Simulation summary

cubic KMnCl₃ by HISS -> electron effective mass m* 0.35 mₑ
CdI2-type PdTe₂, (101̄0) biaxial strain, ε_∥ = +3%, ε_⊥ = 0 by PET-OMat-S (machine-learned potential) -> strain energy per atom 15.55 meV per atom, mean in-plane normal stress in the tension-positive convention 3.030 GPa
Ca₂Sc₂O₅ [C2/m] by r2SCAN -> electron effective mass m* 0.87 mₑ
Y3Rh2PtIn3 [P-62m] by PET-OMat-S (machine-learned potential) -> bulk modulus 92 GPa
IrCo₄Pt₂ [R3m] by MACE-MPA-0 (machine-learned potential) -> volume 13 Å³/atom
Pb4HgSeTe4 [I4mm] by r²SCAN+rVV10 -> volume 32 Å³/atom
K3NiO2 [P42/mnm], -1% biaxial strain in the (110) plane by r2SCAN -> magnetic moment 0.2 μ_B/atom
TiAgSi₂ [P4/nmm] by HSE06 -> computed energy gap 0.0 eV
HfWTi₂Si₄ [Pmm2], 6 GPa by PBEsol -> computed energy gap 0.0 eV
BaIrO2 [Cmcm], +2% biaxial strain in the (010) plane by HSE06 -> electronic density of states near the Fermi level (within about 0.2 eV) 0.370 states/eV per atom, strain energy per atom 7.065 meV per atom, mean in-plane normal stress in the tension-positive convention 3.138 GPa
C2H2N2Se [Pnma] by HSE06+D3(BJ) -> computed direct band gap 2.623 eV, hole conductivity effective mass (directional harmonic mean) 3.023 mₑ
PtAgB₂F₈ [P3̄m1] by r2SCAN -> electronic density of states near the Fermi level (within about 0.4 eV) 0.492 states/eV per atom
KNiCl₃ [Pm3̄m], in the KHgCl₃ lattice by HSE06 -> G_VRH 8.38 GPa, Young's modulus (Voigt–Reuss–Hill average) 19.78 GPa, stiffness matrix element C11 15.16 GPa, stiffness matrix element C12 7.87 GPa, stiffness matrix element C44 14.48 GPa, largest on-site spin moment 1.821 μ_B
Zr2NiSi [Amm2] by PBEsol -> electronic density of states near the Fermi level (within about 0.4 eV) 1.037 states/eV per atom, energy difference ΔE with respect to the Pmma ordered configuration -61.95 meV per atom
K2UO4 [I4/mmm], +1% biaxial strain in the (100) plane by HSE06 -> computed energy gap 3.9 eV
MgZn3S2Se2 [R3m] by MACE-MPA-0 (machine-learned potential) -> volume 23 Å³/atom